Calculated properties

LAK on r2SCAN geometries run on a-InGaZnO4 (cooling rate 3 K/ps), O atom (bonded to 2 In and 1 Zn; 3.19 Å from the defect) at interstitial H (charge +1; as a hydroxyl; nearest metals Ga at 2.3 Å, Ga at 2.7 Å, In at 2.8 Å, Zn at 2.9 Å and In at 3.0 Å) (remark: such values missed their lab check; a learned potential made the glass; includes a lasting rearrangement of the glass) finished: ¹⁷O quadrupolar coupling constant C_Q = 4.63 MHz